Calculated properties

Compound	Space group	Functional	Result
Ti₃MnS₆	#163	r2SCAN	μ_0M_s 0.20 T; P(EF) -66 %
Au₂PdTi₂	#63	r2SCAN	bulk modulus 158 GPa
AlU	#51	r2SCAN	R at λ = 450 nm 65 %; R at λ = 550 nm 64 %; R at λ = 633 nm 64 %; R at λ = 650 nm 63 %
Cs₂Se₄S	#2	r2SCAN+rVV10	electron effective mass m* 0.59 m_0